Computed values

Q: What does r2SCAN+rVV10 give for polar orthorhombic (Pca21) HfO2 with Sc on 6.25% of the cation sites and compensating vacancies on 1.56% of the O sites (in-plane cell vectors of the polar phase's (001) plane scaled by -1% biaxial strain, own orientation of lowest energy, one special quasi-random Hf30Sc2O63 cell) (remark: not checked against measurements)?
A: The energy difference from the polar Pca2_1 film, E − E_film(Pca2_1) is 0.0 meV per formula unit.

Task: estimate the r2SCAN result for a Ga atom (bonded to 4 O; 2.59 Å from the defect) at interstitial H (charge -1; as a hydroxyl; nearest metals Ga at 2.5 Å, Ga at 2.6 Å, In at 2.7 Å, In at 3.2 Å and Ga at 3.2 Å) in amorphous In-Ga oxide (In:Ga = 1:2) (remark: not checked against measurements; a learned potential made the glass; metals trap two of the electrons, and in HSE06 such forms are almost never as stable as charge +1; without the cell's charged background, about 0.2 eV higher per unit of positive charge; with the core hole its sign may differ).
Answer: initial-state chemical shift of the Ga 1s binding energy from its mean in the defect-free film 0.43 eV and initial-state contribution to the Ga 1s binding energy shift, referenced to the same atom with no defect present 0.03 eV

Q: What does r2SCAN+rVV10 give for EtSH adsorbed on Cu(100), with half a layer of Cl in fourfold hollows (c(2×2)) (associative (non-dissociative) adsorption at 0.99 nm⁻²)?
A: The surface deformation energy is 0.00 eV, the adsorbate preparation energy is 0.00 eV, the adsorbate-surface interaction energy relative to the deformed fragments is -0.31 eV and the nonlocal vdW term of the adsorption energy is -0.23 eV.

Q: What does RPBE give for a single In adatom at a close-packed step on the Ni(100) surface (remark: the same calculation in r2SCAN+rVV10 missed its lab check on metal adatoms)?
A: The adsorption energy of the adatom attached to the step from the lower terrace, free-atom reference (negative = bound) is -3.150 eV.

Task: estimate the HSE06 on r2SCAN geometries result for a Ga atom (neighbours O at 1.83, 1.87, 1.90 and 1.99 Å; nearest metal Ga at 2.92 Å; 2.13 Å from the defect) at an O vacancy (charge +1; the missing O was bonded to 3 Ga; nearest metals Ga at 1.9 Å, Ga at 2.1 Å, Ga at 2.9 Å, Ga at 3.0 Å and Zn at 3.5 Å) in amorphous Ga-Zn oxide (Ga:Zn = 5:1) (remark: not checked against measurements; a learned potential made the glass; this method's Ga and In couplings were 30 to 70% too small in two measured radicals; the isotropic part lacks core polarization; this form is never the stable one in HSE06).
Answer: isotropic hyperfine parameter for ⁶⁹Ga 248 MHz, ⁶⁹Ga principal hyperfine coupling (smallest in magnitude) 229 MHz, intermediate-magnitude principal value of the ⁶⁹Ga hyperfine tensor 231 MHz and largest-magnitude principal value of the ⁶⁹Ga hyperfine tensor 283 MHz

Task: estimate the r2SCAN result for the (Si_{Hf} + Sr_{Hf}) complex in ordered Hf0.5Zr0.5O2 in Pc (polar orthorhombic phase, Hf and Zr in alternate (001) planes, charge -2, C1 symmetry, local vibrational mode: the 2nd highest of 3) (remark: its lab check passed, but had no case like this).
Answer: isotopic shift Δν in the harmonic approximation (³⁰Si relative to ²⁸Si at the Si atom of the defect) -8.1 1/cm

Task: estimate the one-shot HSE06 on r2SCAN+rVV10 orbitals and geometries result for a free-standing (-111) film of 6 cation layers cut from monoclinic (P21/c) ZrO2 (with 2 H2O taken up on each face, doped with 1 Al for Zr and 1 interstitial H per 44 Å² cell, dopants in the second cation layer) (remark: not checked against measurements; sensitive to the arrangement of H; the k-mesh can miss a band edge).
Answer: ionization energy of the surface near the dopants 7.25 eV, ionization energy (IE) on the side opposite the dopants 7.37 eV, surface electron affinity on the side of the slab closer to the dopants 1.87 eV, depth of the conduction band minimum below the vacuum level of the far face 1.99 eV and calculated VBM–CBM gap (counting any surface states) 5.38 eV

Task: estimate the RPBE at r2SCAN's lattice result for the (Mg_{Hf} + N_{O}) complex in ferroelectric orthorhombic HfO2 (charge +2, at a 3-fold site of O, C1 symmetry, local vibrational mode: the 2nd highest of 2, an asymmetric O-N-O stretch) (remark: its lab check passed, but had no case like this).
Answer: wave number within the harmonic approximation 892 1/cm

Task: estimate the optB88-vdW//rev-vdW-DF2 result for the reaction Ir(hfac)(CO)2(g) + 1/2 BH3(g) → Ir(s) + 1/2 BH2OC(CF3)(CHC(CF3)(O))(g) + 1/2 Hhfac(g) + 2 CO(g) (Hhfac: hexafluoroacetylacetone (enol), hfac: hexafluoroacetylacetonate) (remark: this method missed its lab check, putting depositions too far uphill).
Answer: reaction energy without zero-point or thermal corrections 0.41 eV, free energy of reaction, ΔGr, at 200 °C and a partial pressure of 1 bar for each gas -0.72 eV, free energy of reaction, ΔGr, at 300 °C and a partial pressure of 1 bar for each gas -0.94 eV and free energy of reaction, ΔGr, at 400 °C and a partial pressure of 1 bar for each gas -1.16 eV

Task: estimate the r2SCAN result for an O atom (bonded to 2 In and 2 Zn; 2.99 Å from the defect) at an O vacancy holding one H (charge -1; as H on metal; the missing O was bonded to 2 In and 2 Zn; nearest metals In at 1.7 Å, In at 2.1 Å, Zn at 2.3 Å, Zn at 2.3 Å and In at 3.2 Å) in a-In–Ga–Zn–O with cation ratio In:Ga:Zn = 4:2:3 (remark: such values missed their lab check; a learned potential made the glass; metals trap two of the electrons, and in HSE06 such forms are almost never as stable as charge +1).
Answer: NQCC C_Q for ¹⁷O -0.77 MHz and ηQ 0.23

Q: What does PBE0-D3(BJ) on r2SCAN+rVV10 geometries give for the reaction Hf-O + NH3 → Hf-NH2 + H-O of one molecule with one Hf-O bond in non-crystalline HfAl2O5 (one typical reaction site, bond length 2.12 Å, first shell of the attacked Hf: 6 O, of the leaving O: 2 Al and 1 Hf at 117° and 132° to the bond) (remark: a learned potential made the glass; the attacked bond doesn't fully break)?
A: The calculated zone-center band gap of the transition-state supercell is 6.35 eV and the calculated supercell band gap at Γ in the product state is 6.51 eV.

Task: estimate the r2SCAN+rVV10 result for a bilayer of SnSSe (Se-Sn-S from the bottom) on SnSSe (S-Sn-Se from the bottom) with its upper layer shifted 5/12 of the cell's long diagonal from AbC CaB stacking (stacking letters run upward from the bottom, anion sites capitalized, AbC AbC falls at 1/3) (remark: not checked against measurements).
Answer: ΔE_stack vs. AbC AbC 9.96 meV per unit cell and interlayer spacing d (between the facing atomic planes) 3.256 Å

Task: estimate the r2SCAN result for the (As_{N} + Be_{i}) complex in hexagonal GaN (charge state +2) (remark: such values missed their lab check, which had only other elements).
Answer: Ga 2p core-electron binding energy shift ΔCEBE referenced to defect-free bulk (initial-state model, mean of 2 atoms at a distance of 1.9 Å from the defect centre) 1.16 eV, initial-state Ga 2p core-level shift ΔEB with respect to the perfect crystal for the atom at 2.5 Å from the defect centre 1.49 eV, initial-state Ga 2p core-level shift ΔEB with respect to the perfect crystal for the atom at 2.9 Å from the defect centre 1.03 eV, initial-state Ga 2p core-level shift ΔEB with respect to the perfect crystal for the atom at 3.1 Å from the defect centre 0.80 eV, initial-state ΔEB(Ga 2p), defective minus perfect crystal, for a single atom 3.5 Å from the defect centre (lower signed value of 2 site types there) 0.70 eV and initial-state ΔEB(Ga 2p) w.r.t. perfect crystal (avg. of 2 atoms at r = 3.5 Å from defect center, higher-valued of 2 site types at this r) 1.23 eV

Task: estimate the r2SCAN+rVV10 result for a single Co adatom on Re(0001).
Answer: d(ad–Re), shortest, most stable site 2.45 Å, vertical distance above the outermost atom of the clean surface, at the minimum-energy site 1.88 Å, q_Bader at the most stable adsorption site 0.06 e, Hirshfeld spin moment (absolute value) of the adsorbed atom at its global-minimum adsorption site 2.09 μB and hcp-site energy referenced to the fcc site -0.079 eV

Task: estimate the PBEsol result for the band of the O-H stretch of hydrogen-bonded OH bonded to two Al (the higher in wavenumber of 2 such; one mode per cell) at the reacting site after the step O-H* + (O)2MoF4* → (O)3MoF3* + HF (earlier: MoF6 binds at O-H and loses F as HF, then the grafted group loses F as HF to another O-H) on hydroxyl-covered (0001) face of alpha-Al2O3 with 15.3 bridged OH groups/nm² (1.4 nm² supercell) (remark: not checked against measurements; the product may have lower forms).
Answer: IR band intensity per simulation cell (electric field along the surface normal) 0.0 km/mol

Q: What does LAK on r2SCAN geometries give for an O atom (bonded to 1 In and 3 Zn; 3.21 Å from the defect) at interstitial H (charge -1; as a hydroxyl; nearest metals Zn at 2.6 Å, In at 2.7 Å, Ga at 2.8 Å, Zn at 2.8 Å and In at 2.8 Å) in a-In–Ga–Zn–O with cation ratio In:Ga:Zn = 5:1:6 (remark: such values missed their lab check; a learned potential made the glass; it may ionize in a larger cell; metals trap two of the electrons, and in HSE06 such forms are almost never as stable as charge +1; the sign means little, as η is near 1)?
A: The NQCC C_Q for ¹⁷O is 2.44 MHz.

Task: estimate the HSE06-D3(BJ) on r2SCAN+rVV10 geometries result for a bilayer of GaSe-type GaInS2 (S-In-Ga-S from the bottom) on ZrS2 midway between AbC AccA and AbC BaaB stacking (sites lettered from the bottom, anions in capitals, strained to a common lattice) (remark: not checked against measurements).
Answer: electrostatic potential of the top vacuum region relative to the bottom one 433.4 mV

Task: estimate the TASK on r2SCAN geometries result for α-Ga2O3 (R-3c) with Ti on 1.56% of the Ga sites (6.5×10²⁰ cm⁻³) (periodic array of neutral dopants, at the undoped r2SCAN lattice, site symmetry 1, no spin-orbit coupling) (remark: not checked against measurements; another form is close in energy, and other methods may prefer it).
Answer: CB velocity ratio (doped/undoped, corrected for zone folding, at the EF expected for 1 e⁻ per dopant) 0.98, spectral weight of the unfolded conduction band at the hypothetical EF for n = N_dopant 97 %, Ti contribution to the conduction band at the energy reached by filling it with one electron per dopant 1.1 % and projection of the pristine host conduction band onto the atom the dopant replaces, at the Fermi energy assuming one electron per dopant 0.9 %

Task: estimate the LAK on r2SCAN geometries result for an O atom (bonded to 1 In, 1 Ga and 2 Zn; 2.88 Å from the defect) at an O vacancy holding one H (charge -1; as H on metal; the missing O was bonded to 1 In, 2 Ga and 1 Zn; nearest metals Zn at 1.9 Å, Ga at 1.9 Å, In at 2.5 Å, Ga at 2.9 Å and Ga at 3.1 Å) in amorphous InGaZnO4 (a-InGaZnO4) (remark: such values missed their lab check; a learned potential made the glass; it may ionize in a larger cell; metals trap two of the electrons, and in HSE06 such forms are almost never as stable as charge +1; includes a lasting rearrangement of the glass).
Answer: NQCC C_Q for ¹⁷O 2.27 MHz

Task: estimate the LAK ΔSCF on r2SCAN geometries result for an O atom (bonded to 1 Si at 1.57 Å and 1 La at 2.24 Å with an angle of 120°; bonded to the added La; 3.5 Å into the amorphous SiO2 from the electrode's outer plane) at La on Si's site (3.9 Å into the amorphous SiO2 from the electrode's outer plane) in a stack of Mo(110)/amorphous SiO2/Mo(110) with an excess of 1.8 O atoms nm⁻² (remark: atoms' shifts narrowly missed their lab check; one small model of the interface; the stack has a lower, rebuilt form; includes a wider rearrangement of the stack; atoms move off their sites; the shift's zero is unsure by a few tenths of an eV).
Answer: O 1s core-level shift relative to the mean binding energy 3 to 5.5 Å from the metal in defect-free amorphous SiO2 -2.78 eV

Task: estimate the B3LYP-D4/C-PCM result for transition state 1 of the Si(GeH3)(SiH3)(OH)-GeH3 + OH⁻ reaction in water (Si–Ge scission, cluster model of SiGe) (3 further explicit waters, etchant at 1 mol/L, associative path; at this point: Si-O forms).
Answer: Si-Ge bond distance (bond to the leaving group) 2.392 Å, imaginary frequency (absolute value) 121 1/cm, silicon–oxygen separation along the forming bond 2.413 Å and angle θ between the incipient bond and the bond to the leaving group (LG) 82 deg

Q: What does harmonic transition-state theory on r2SCAN+rVV10//rev-vdW-DF2 give for AlH(CH3)2(ads) → Al(CH3)2(ads) + H(ads) on Me-amd-precovered (3.0 nm⁻²) Al/Ni-terminated NiAl(110) (1.64 nm² cell, Me-amd: N,N'-dimethylacetamidinate) (remark: the same calculation in rev-vdW-DF2 missed its lab check on clean surfaces' barriers)?
A: The log10 k_fwd (s⁻¹) at 200 °C is 13.0, the log10 k_fwd (s⁻¹) at 300 °C is 13.0, the log10 k_fwd (s⁻¹) at 400 °C is 13.0, the log10(k_rev/s⁻¹) at 300 °C, per site at unit coverages is 8.1 and the log10 of the reactive sticking coefficient at 300 °C, neglecting site blocking by the layer is 0.0.

Task: estimate the r2SCAN+rVV10 result for a shorted MIM structure with HfN(001) plates and a (001)-oriented Pca2_1 Hf0.5Zr0.5O2 insulator (tFE = 8 cation layers, ordered cations, B1-HfN strained to the FE lattice, abrupt monodomain model, P vs. cubic fluorite) (remark: not checked against measurements; the film became distorted at an interface).
Answer: out-of-plane polarization change ΔPz from cubic fluorite to the film-center structure at zero field 45.2 μC cm⁻², D at the film center 42.7 μC cm⁻², perpendicular strain ε⊥ at the centre of the film, measured from bulk with the same in-plane lattice 0.3 % and mean out-of-plane polar shift between the cation and anion sublattices in the bulk 0.29 Å

Q: What does rev-vdW-DF2 give for AlH2(dmap) adsorbed on Al/Cu-terminated η2-CuAl(001) (axes b < c < a) (dmap: 1-dimethylamino-2-propoxide)?
A: The change in zero-point energy upon adsorption is 0.07 eV, the net adsorbate charge (Bader partitioning of the electron density) is -0.60 e, the ΔΦ_ads at an area of 1.23 nm² per adsorbate is -1.55 eV and the ω_max of the adsorbate (harmonic) is 3044 1/cm.